Simulation summary

orthorhombic SiGeO₄ (Cmmm), -0.75% (001) biaxial strain; DFT-PBEsol; static dielectric constant 11.8
GeSi7C8 (P3m1), +1.5% uniaxial strain along [0001]; PET-OMAD-S (machine-learned potential); energy relative to the unstrained cell 3.637 meV/atom; uniaxial stress, positive in tension 7.293 GPa